Computed values

With PBEsol on r²SCAN geometries, we obtain for gold diffusion by exchange with a vacancy in Si2W (I4/mmm, tetragonal) (W-site substitutional–vacancy pair, vacancy also on the W site) (remark: the same calculation in r2SCAN missed its lab check; may not be converged with the cell's size; an upper bound) an activation energy of diffusion at a fixed vacancy concentration of 6.36 eV.
With scalar-relativistic r²SCAN, we obtain for a free pair of neutral vanadium and ruthenium atoms (lowest-energy state found, separate α and β spatial orbitals) a net number of unpaired spins (0.6 Å apart) of 3, a net number of unpaired spins (0.7 Å apart) of 1, a net number of unpaired spins (0.8 Å apart) of 1, a net number of unpaired spins (0.9 Å apart) of 1, a net number of unpaired spins (1 Å apart) of 1 and a net number of unpaired spins (1.1 Å apart) of 1.
Calculations on anatase-structured TiO2 (biaxially strained (112) film, ε = -2%, space group C2/c) with PBEsol (remark: not checked against measurements) yield a strain energy relative to the stress-free cell of 19.3 meV per formula unit and a mean in-plane stress (positive if tensile) of -4.6 GPa.
Calculations on one Xe atom in amorphous C96H54 (a-C:H, [H] = 36 at.%) with transition-state theory on rev-vdW-DF2 on r²SCAN+rVV10 geometries (remark: not checked against measurements; the glass is a bond-switching model; uncertain by an order of magnitude or more; a real film may be far more permeable; in some cells the gas is partly an ion, which semilocal DFT favours) yield a log10 of the permeability in mol/(m s Pa) (dilute gas, 25 °C, median over 5 cells) of -85.0, a log10 of the permeability in mol/(m s Pa) (dilute gas, 200 °C, median over 5 cells) of -58.9 and a log10 of the permeability in mol/(m s Pa) (dilute gas, 400 °C, median over 5 cells) of -45.6.